Computed values

We ran DFT-PBEsol on WCu₈ (I4/mmm) and found that its volume is 12.0 Å³/atom.